Simulation summary

AuScGa₂ [Fm-3m, #225]
functional: PET-MAD-S 1.6 (machine-learned potential)
remark: doubtful: the cell is unstable against strain in DFT
elastic constant C11: 98.81 GPa
elastic constant C12: 90.62 GPa
elastic constant C44: -18.19 GPa

AgZn [P4/mmm, #123]
functional: PET-OMat-S (machine-learned potential)
remark: doubtful: it relaxed to a cell whose proportions differ from the given one's by over 8%
elastic constant C11: 96.19 GPa
elastic constant C12: 76.74 GPa
elastic constant C13: 86.05 GPa
elastic constant C33: 82.83 GPa
elastic constant C44: 54.50 GPa

Pt2MnGa [Fm-3m], on the lattice of Co2MnGa
functional: PET-OMat-S (machine-learned potential)
elastic constant C11: 418.3 GPa
elastic constant C12: 660.5 GPa
elastic constant C44: 241.4 GPa

PbZnSeTe [P3m1, #156]
functional: PET-MAD-S 1.6 (machine-learned potential)
elastic constant C11: 51.07 GPa
elastic constant C12: 23.16 GPa
elastic constant C13: 22.16 GPa
elastic constant C33: 45.42 GPa
elastic constant C44: -2.71 GPa

LiAlBr₄ [P-4m2, #115]
functional: PET-OMat-S+D3(BJ) (machine-learned potential)
remark: doubtful: the cell is unstable against strain in DFT
elastic constant C11: -27.59 GPa
elastic constant C12: 125.5 GPa
elastic constant C13: 23.72 GPa
elastic constant C33: 39.05 GPa
elastic constant C44: -112.8 GPa

AgLi₂Sb [Fm-3m, #225]
functional: MACE-MPA-0 (machine-learned potential)
elastic constant C11: 43.19 GPa
elastic constant C12: 46.78 GPa
elastic constant C44: 38.32 GPa

In₂BP₂As [P3m1, #156]
functional: MACE-MPA-0 (machine-learned potential)
elastic constant C11: 60.46 GPa
elastic constant C12: 74.53 GPa
elastic constant C13: 52.83 GPa
elastic constant C33: 145.3 GPa
elastic constant C44: 15.65 GPa

BaRuO₂S [P4/mmm, #123]
functional: MACE-MPA-0 (machine-learned potential)
elastic constant C11: 162.0 GPa
elastic constant C12: 165.2 GPa
elastic constant C13: 63.20 GPa
elastic constant C33: 100.6 GPa
elastic constant C44: 30.23 GPa